Computed values

formula & space group & system & theory & remark & result \\
\hline
Ti7Cu3Al4 & P4mm & - & optB88-vdW & doubtful: it includes the strain energy of another functional's geometry & enthalpy of formation -0.28 eV/atom \\
CrRu3 & P-6m2 & tungsten replacing chromium, 1 in 9 & DFT-r2SCAN & - & unit-cell edge length a 2.682 Å; c 8.459 Å; mean distance between the dopant and its 12 nearest neighbours 2.684 Å; relative change in volume per atom 0.909 % \\
Hg3ZrSe2Br6 & P21/c & (001) surface, 6.8 Å film & DFT-HSE06 & - & theoretical band gap 2.55 eV \\
KCN & Cc & (010) surface, 8.7 Å film & DFT-r2SCAN & - & EA 0.66 eV \\
BaCuGa2 & Cmcm & - & DFT-PBEsol & without LO-TO splitting & highest phonon wavenumber at q = 0 (without LO–TO splitting) 212 cm^-1 \\
YAg5 & F-43m & zinc replacing silver (6-fold site), 1 in 20 & MS1 & - & average DOS within approximately ±0.4 eV of the Fermi level 0.471 states/eV per atom \\
SrLaGaO4(100) surface & I4mm & 3.8 Å film & DFT-HSE06 & - & theoretical band gap 4.09 eV \\
SrSnO3 & Imma & iridium replacing strontium, 1 in 8 & optB88-vdW & doubtful: it includes the strain energy of another functional's geometry & ΔE_sub 10.57 eV \\
Ag3Sb & P63/mmc & - & r2SCAN+rVV10 & - & average DOS within approximately ±0.4 eV of the Fermi level 0.256 states/eV per atom \\
In3Al2AsSb4(100) surface & I-4m2 & 8.9 Å film & WC & doubtful: it includes the strain energy of another functional's geometry & γ_surf 0.51 J m⁻² \\
CsAlTe2 & C2/c & - & BLYP & - & theoretical minimum direct band gap 2.482 eV \\
La2W3O12 & C2/c & - & vdW-DF2 & - & theoretical largest gap near E_F 3.801 eV; theoretical energy gap between occupied and unoccupied states 3.801 eV \\
Ta2Re3W2 & Cm & - & AM05 & - & average DOS within approximately ±0.4 eV of the Fermi level 0.608 states/eV per atom \\
Li2H6PtO6 & P-3 & sheet, 1 layer & DFT-r2SCAN & doubtful: it includes the strain energy of another functional's geometry & enthalpy of formation -1.20 eV/atom \\
TaRh2(100) surface & Cmmm & 3.9 Å film & DFT (LDA) & - & vacuum work function 4.69 eV \\
CuV2O6 & P-1 & (110) surface, 9.6 Å film & DFT-HSE06 & - & largest atomic spin magnetic moment 0.775 μB \\